{"formula": "monoclinic Mg2 Se5 Te1 Zn4", "sg": "No. 8", "xc": "PET-OMAD-S (machine-learned potential)", "volume per atom [Å³/atom]": 24.6}
{"formula": "tetragonal Co1 Fe4 Ni15", "sg": "No. 123", "case": "at 3 GPa", "xc": "PBEsol", "volume per atom [Å³/atom]": 10.4}
{"formula": "tetragonal Ru4 Sn1 Zn3", "sg": "No. 139", "xc": "SevenNet-0 (machine-learned potential)", "volume per atom [Å³/atom]": 14.7}
{"formula": "LaH3", "sg": "P63/mmc", "xc": "PBEsol", "volume per atom [Å³/atom]": 11.9}
{"formula": "monoclinic O4 Ru1", "sg": "No. 15", "xc": "LDA", "volume per atom [Å³/atom]": 12.7}
{"formula": "In8Pb2AsP3", "sg": "Pm", "xc": "vdW-DF2", "volume per atom [Å³/atom]": 30.4}
{"formula": "orthorhombic B1 Ga2 In1 P4", "sg": "No. 44", "xc": "PET-OMAD-S (machine-learned potential)", "volume per atom [Å³/atom]": 19.0}
{"formula": "cubic Al1 Mo1 Ni1 Ta1", "sg": "No. 216", "xc": "SevenNet-0 (machine-learned potential)", "volume per atom [Å³/atom]": 14.9}
{"formula": "orthorhombic Cr2 Ir3 Pt3", "sg": "No. 69", "xc": "r2SCAN", "volume per atom [Å³/atom]": 14.2}
{"formula": "tetragonal Co6 Ga4 Li1 Zn1", "sg": "No. 139", "case": "+1% biaxial strain in the (100) plane", "xc": "SevenNet-l3i5 (machine-learned potential)", "volume per atom [Å³/atom]": 12.0}
{"formula": "trigonal Ag2 Ga2 Mg1 Sr1", "sg": "No. 164", "xc": "PET-OMat-S (machine-learned potential)", "volume per atom [Å³/atom]": 22.5}
{"formula": "rhombohedral Cd1 Pb2 Sn1 Te4", "sg": "No. 160", "xc": "PBEsol", "volume per atom [Å³/atom]": 31.1}